First-principles data

Li interstitial in a-Si4O5N2 (q = +1, cell-to-cell mean) was studied in DD-PBE0 on r2SCAN geometries (remark: not checked against measurements; a learned potential made the glass), where its E_m (10 Å, from lowest-energy site) equals 0.67 eV. Ga interstitial in a-AlN (q = +1, cell-to-cell mean) was studied in DD-PBE0 on r2SCAN geometries (remark: not checked against measurements; a learned potential made the glass; charge or spin leaves the guest in some cells; a lower path may be missing), where its E_m (10 Å, from lowest-energy site) equals 3.68 eV. Within HSE06 on r2SCAN geometries, Cu interstitial in a-CaMgSi2O6 (q = 0, cell-to-cell mean) (remark: not checked against measurements; a learned potential made the glass) is found to have an E_m (10 Å, from lowest-energy site) of 1.35 eV. Cu interstitial in a-ZrSiO4 (q = +1, cell-to-cell mean) was studied in HSE06 on r2SCAN geometries (remark: not checked against measurements; a learned potential made the glass), where its E_m (10 Å, from lowest-energy site) equals 1.29 eV.